Calculated properties

HfSiO4 in I41/amd, B on Si's site next to interstitial H, charge -1, spin 1/2, about C1 symmetry, nucleus: O with 1 B at 1.44 Å and 2 Hf at 2.12 to 2.26 Å, 1.44 Å from the atom with the most spin by DFT-HSE06 (remark: this charge is never the stable one) → ¹⁷O principal hyperfine coupling constant (smallest in magnitude) -33.0 MHz, ¹⁷O A-tensor eigenvalue of intermediate magnitude -33.5 MHz, largest-magnitude principal value of the ¹⁷O hyperfine tensor -52.2 MHz, core correction A_1c to the ¹⁷O Fermi-contact hyperfine coupling 3.49 MHz
aqueous cleavage of the Si-O bond of SiF-O at a bridgehead of the cage Si(OSiH2O)3SiH (a cluster model of SiO2) by H3PO4, 3 additional explicit water molecules, 1 M etchant, associative mechanism by ωB97M-V/C-PCM//B3LYP-D4 (remark: this method missed its lab check; the change with temperature is unreliable) → base-10 logarithm of the per-bond Eyring rate in s⁻¹ at 80 °C and an etchant concentration of 1 mol L⁻¹ 0.9, base-10 logarithm of the per-bond Eyring rate in s⁻¹ at 160 °C and an etchant concentration of 1 mol L⁻¹ 1.0